Formula & Space group & Case & lab value & Method & Remark & Work function [eV] \\
\hline
ZnPdRhMg(110) slab & F-43m & film thickness 6.4 Å & - & vdW-DF-C09 & - & 4.32 \\
Fe$_4$HfGe$_2$(100) slab & P4$_2$/mnm & film thickness 6.9 Å & - & HSE06 hybrid DFT & - & 4.64 \\
Co$_5$Fe$_3$(11-20) slab & P3m1 & film thickness 4.9 Å & - & DFT (PBEsol) & - & 4.29 \\
Ag$_3$Te$_2$(001) slab & P-42$_1$m & film thickness 10.2 Å & - & AM05 & - & 4.85 \\
Au$_2$YbSi$_2$(100) slab & I4/mmm & film thickness 8.5 Å & - & HSE03 & - & 4.35 \\
InSn & Pmmn & (001) surface, 13.4 Å film & - & rev-vdW-DF2 & doubtful & 4.25 \\
FeMnSc$_2$CGe$_2$(010) slab & Cm & film thickness 7.3 Å & - & r2SCAN meta-GGA & doubtful & 4.01 \\
molybdenum hemicarbide(10-10) slab & P-31m & film thickness 9.0 Å & Mo2C (phase not stated): work function = 4.74 eV & DFT (PBEsol) & - & 4.51 \\
MgLa2 & P4/mmm & (110) surface, 5.3 Å film & - & r2SCAN+SOC & - & 3.07 \\
ZnCuBa$_4$(110) slab & P4/mmm & film thickness 11.3 Å & - & r2SCAN+rVV10+SOC & - & 2.45 \\
Ni$_2$Pt$_2$Fe(11-20) slab & R3m & film thickness 9.3 Å & - & r2SCAN meta-GGA & - & 4.64 \\
Ga$_2$AuBa(001) slab & Cmcm & film thickness 10.8 Å & - & r2SCAN+SOC & - & 3.10 \\